r2SCAN run on Ni3RhSi2 in Pmc21 finished: L* value = 75, redness (a*) = 2, CIELAB b* = 1, C*ab = 2
r2SCAN run on monoclinic Sc₈RhPt₂ in C2/m finished: L* value = 74, redness (a*) = 1, CIELAB b* = 10, C*ab = 10
r2SCAN run on orthorhombic BaAl₂Si₂ in Cmcm finished: L* value = 77, redness (a*) = 2, CIELAB b* = -4, C*ab = 4
r2SCAN run on Ca2LaIr9 in R-3m finished: L* value = 85, redness (a*) = 0.00, CIELAB b* = 3, C*ab = 3
r2SCAN run on monoclinic ZnGa₄Al₂ in P2₁/m finished: L* value = 94, redness (a*) = 0.00, CIELAB b* = 0.00, C*ab = 0.00
r2SCAN run on orthorhombic Zr₃TaSi₂ in Fmm2 finished: L* value = 77, redness (a*) = 3, CIELAB b* = 2, C*ab = 4
r2SCAN+rVV10 run on monoclinic Y₄BiTeSe₂ in P2/m finished: L* value = 60, redness (a*) = 7, CIELAB b* = 0.00, C*ab = 7
r2SCAN run on L21 Rh₂MnSb finished: L* value = 70, redness (a*) = 0.00, CIELAB b* = 1, C*ab = 1
r2SCAN run on cubic YScNiRh in F-43m finished: L* value = 69, redness (a*) = 8, CIELAB b* = 4, C*ab = 9
r2SCAN run on hexagonal YMgZn in P6₃/mmc finished: L* value = 76, redness (a*) = 1, CIELAB b* = 0.00, C*ab = 1
r2SCAN run on Li in Fm-3m finished: L* value = 99, redness (a*) = -1, CIELAB b* = 2, C*ab = 2
r2SCAN+rVV10 run on hexagonal BaPdSb in P-6m2 finished: L* value = 77, redness (a*) = -5, CIELAB b* = 18, C*ab = 18
r2SCAN run on tetragonal BaIrAuGa₂ in P4/mmm finished: L* value = 70, redness (a*) = 2, CIELAB b* = -3, C*ab = 3
r2SCAN run on tetragonal Ba₂MgIn₃Al₄ in P-4m2 finished: L* value = 82, redness (a*) = 2, CIELAB b* = -2, C*ab = 2
r2SCAN run on tetragonal MoRhPd₂ in P4mm finished: L* value = 86, redness (a*) = 1, CIELAB b* = -1, C*ab = 1
r2SCAN run on tetragonal SrRh₂GaSi in P4/nmm finished: L* value = 79, redness (a*) = 2, CIELAB b* = 5, C*ab = 5